| crystal | space group | system | method | remark | result |
|---|---|---|---|---|---|
| GeSiO4 | Cmmm | Ga substituting for Ge, 1 in 4 | r²SCAN | - | unit-cell parameter a 6.055 Å; lattice constant b 6.164 Å; lattice constant c 2.783 Å; average distance from the dopant site to its 6 nearest neighbors 1.932 Å; per-atom volume change ΔV/V0 1.247 % |
| ZrWC2 | P-6m2, #187 | (11-20) surface plane, t_film = 7.6 Å | GGA-PBEsol | - | work function Φ 3.45 eV |
| WMo3O12 | Amm2 | sheet, 1 layer | HSE06@PBE | doubtful | conduction band minimum below the vacuum level 7.42 eV |
| VO2 (vanadium dioxide) | - | (100)-oriented film, slab thickness of about 11 Å | r²SCAN | - | work function Φ 5.96 eV |